Calculated properties

Q: What does LDA give for neutral interstitial Mo in Mo₂S₂SeTe in #156 (24-atom supercell) (remark: doubtful: the cells may differ in a second way, such as a distortion that only some of them made, so their differences needn't come from the stated change)?
A: The calculated gap between filled and empty levels is 0.000 eV.

Q: What does HSE06 give for a neutral vacancy on the Si sublattice (next to 1 Ge and 3 Si) in GeSi₇ in #215 (32-atom supercell)?
A: The calculated gap between filled and empty levels is 0.000 eV.

Q: What does GFN1-xTB (tight binding) give for a neutral vacancy on the Si sublattice (site 1 of 8) in CGe₃Si₄ in #6 (32-atom supercell)?
A: The calculated gap between filled and empty levels is 0.000 eV.

Q: What does HSE06 give for a neutral vacancy on the In sublattice (next to 2 N and 2 P) in AlIn₃NP₃ in #38 (32-atom supercell) (remark: doubtful: the moment doesn't fit the electron count, so bands are partly filled on this k-mesh)?
A: The calculated gap between filled and empty levels is 0.000 eV, the net spin moment of the cell is 2 μB and the largest spin moment on one atom is 0.685 μB.

Task: estimate the LAK result for Ge₅Si₃Sn₂ in #8.
Answer: calculated gap between filled and empty levels 0.167 eV

Task: estimate the GGA-PBE result for As₂Ga₃In₃P₄ in #156.
Answer: calculated gap between filled and empty levels 0.027 eV

Task: estimate the r2SCAN+rVV10 result for a neutral vacancy on the Sb sublattice (site 4 of 6) in AlGa₅Sb₆ in #156 (36-atom supercell) (remark: doubtful: the moment doesn't fit the electron count, so bands are partly filled on this k-mesh).
Answer: calculated gap between filled and empty levels 0.000 eV

Q: What does GGA-PBE give for Ge incorporated on the B sublattice in Al₃As₄B in #38 (substitution level 1/4)?
A: The calculated gap between filled and empty levels is 0.000 eV.